First-principles data

a-SiO$_2$ (4.1 OH/nm²), reaction O-H* + Si2Cl6 → O-SiCl3* + SiHCl3 (first ligand exchange; SiCl3 = trichlorosilyl), lateral cell size 1.45 nm² by r2SCAN+rVV10 (remark: one patch of a glass that a learned potential made) → length of the new Si-O bond in the product 1.61 Å